First-principles data

Within GGA-PBE, MnP-type FeAs (Pnma) (+3.6% shear strain between [001] and [100]) is found to have a mean nearest-neighbour (NN) spacing of 2.336 angstrom, a shortest center-to-vertex distance in the As coordination polyhedron of 2.308 angstrom and a distance from arsenic to the furthest atom in its first coordination sphere of 2.547 angstrom.